Simulation summary

r2SCAN+rVV10 gives orthorhombic rubidium indium antimonide Rb3InSb2 (space group Ibam, #72) a volume of 42 Å³/atom.

r2SCAN with spin–orbit coupling gives NaInAs2O7 (space group C2/c) a r2SCAN gap with the coupling of 3.42 eV.

r²SCAN predicts that tetragonal Sr2Pt4Ga3Sn intermetallic (space group P-4m2, #115) has a formation energy of -0.9 eV/atom.

r²SCAN gives trigonal Ca2MgIn6 intermetallic (space group P-3m1, #164) a nearest neighbours (Mg–In) of 2.92 Å and a nearest neighbours (Ca–In) of 3.47 Å.